Calculated properties

| formula | space group | system | functional | formation energy [eV atom⁻¹] | experiment |
|---|---|---|---|---|---|
| Bi2GeS5 | C2/m | - | r2SCAN+rVV10 | -0.32 | - |
| Mo3BN5 | Cm | - | r2SCAN | -0.66 | - |
| Sn3PtO5 | Pm | - | r2SCAN+rVV10 | -1.65 | - |
| GeTa2O7 | P21/c | - | r2SCAN+rVV10 | -2.73 | - |
| TiZrO3 | Pca21 | - | r2SCAN+U | -3.29 | - |
| Cu2AsF | P21 | - | r2SCAN+rVV10 | -0.71 | - |
| Be8Pd7Fe | I4132 | - | r2SCAN | -0.49 | - |
| Y2ZnRuO6 | P212121 | - | r2SCAN | -2.61 | - |
| WZn3O6 | P63/mcm | - | r2SCAN | -1.61 | - |
| NiCoLa11Sb10Te | P1 | - | r2SCAN | -1.39 | - |
| Fe6CN3 | P1 | - | r2SCAN | 0.14 | - |
| Sn2Co5Ti5C3 | I4/mmm | - | r2SCAN | -0.56 | - |
| Fe4La2Ge3Si | Amm2 | - | r2SCAN | -0.45 | - |
| GaSi2 | P-3m1 | - | r2SCAN | 0.33 | - |
| FeBi2Te5 | P2/m | - | r2SCAN+rVV10 | -0.14 | - |
| Be3ZnSe4 | P-43m | - | r2SCAN | -0.89 | - |
| Os3TaZr3Si2 | P-62m | - | r2SCAN | -0.71 | - |
| AgCs2Sb | Cmcm | - | r2SCAN | -0.51 | - |
| CoS | F-43m | no spin | r2SCAN | -0.28 | CoS (β, P63/mmc): formation enthalpy = -19.8 kcal/mol (298 K) |
| FeWP | P-62m | - | r2SCAN | -0.26 | - |
| TiInO3 | P21/c | - | r2SCAN+U | -2.50 | - |
| InTlAs2 | Cmmm | - | r2SCAN+rVV10 | -0.06 | - |
| Ru2Ti2Si | R-3m | - | r2SCAN | -0.79 | - |
| NaAgFe2S4 | Pc | - | r2SCAN | -0.67 | - |
| CaRuO5 | C2/m | - | r2SCAN | -1.45 | - |
| LaAu3C3 | P3m1 | - | r2SCAN | -0.39 | - |
| TlCsGe2Te3 | P213 | - | r2SCAN+rVV10 | -0.38 | - |
| Sn2ZnV2 | P4/nmm | - | r2SCAN | 0.03 | - |
| SrGeRuO5 | C2/c | - | r2SCAN | -2.00 | - |
| ScLa2N3 | Pmmn | - | r2SCAN | -1.68 | - |
| Ir2Ba2S5 | P-1 | - | r2SCAN | -1.27 | - |
| ScCuSrF6 | P-62m | - | r2SCAN | -3.45 | - |